DFT results

- isolated Ru⁰–Ru⁰ atom pair, lowest electronic state identified: scalar-relativistic r2SCAN E_HOMO at R = 0.7 Å -4.32 eV, E_HOMO at R = 0.8 Å -4.16 eV, E_HOMO at R = 0.9 Å -4.33 eV, E_HOMO at R = 1 Å -4.31 eV, E_HOMO at R = 1.1 Å -3.67 eV, E_HOMO at R = 1.2 Å -3.72 eV